| Crystal | Space group | System | Method | Remark | Result |
|---|---|---|---|---|---|
| MgCd5S6 | R3 | neutral cadmium interstitial (Cd_i), 24-atom cell | r2SCAN | - | max. displacement of host atoms 1.728 angstrom |
| (010) TiNi5 surface | Cmmm | 15.8 Å film | LDA | doubtful: it includes the strain energy of another functional's geometry | E_surf 2.99 J m-2 |
| NbRh | - | (101) film, about 11 Å thick, with Zr for the outermost Nb | N12 | - | density of states N(E) averaged over approximately EF ± 0.2 eV 0.873 states/eV per atom |
| PbBrI | Pnma | - | LDA | doubtful: it includes the strain energy of another functional's geometry | E_form -1.04 eV/atom |